| Compound | Space group | System | Functional | Remark | Result |
|---|---|---|---|---|---|
| Hg4SnSe5 | R-3m | - | MACE-MPA-0 (machine-learned potential) | without LO-TO splitting | top zone-centre optical mode 142 cm⁻¹ |
| C12H10CuN12 | P-1 | +0.75% biaxial strain in the (001) plane | HSE06+D3(BJ) | - | magnetization M 0.03 μB/atom |
| lanthanum bismuth oxide LaBiO3 | C2/m | - | DFT (PBEsol) | - | lowest Γ-point phonon frequency excluding acoustic modes (imaginary reported as negative) -96.54 cm⁻¹ |
| Ti3Si4C7 | R3m | at 3 GPa | DFT (PBEsol) | - | median optical transition energy 3.675 eV |
| NiAuAgIn2 | P3m1 | -2% uniaxial strain along [11-20] | DFT (PBEsol) | - | mean atomic volume 18.5 A^3/atom |
| tin cadmium telluride Sn5CdTe6 | C2/m | +1% uniaxial strain along [010] | DFT (r2SCAN) | - | strain energy E_s 0.472 meV atom⁻¹; applied uniaxial stress (σ > 0 for tension) 0.499 GPa |
| nickel copper antimonide Ni5CuSb2 | R3m | R3m order with 25% unlike pairs | DFT (PBEsol) | - | E_form -0.03 eV atom⁻¹ |
| intermetallic MgIr2Sn2 | P4/nmm | - | HSE12s | - | calculated bandgap energy 0.00 eV |